DFT results

Hf2PSeSCl, 2D slab; PET-OMAD-S (machine-learned potential); ΔE_mix vs. isostructural 2D Hf2PS2Cl and 2D Hf2PSe2Cl -0.633 meV atom⁻¹
iridarsenite (iridium diarsenide) (#14), (0 1 0) face, 6.1 Å film; HSE06@PBE; VBM depth below vacuum 5.29 eV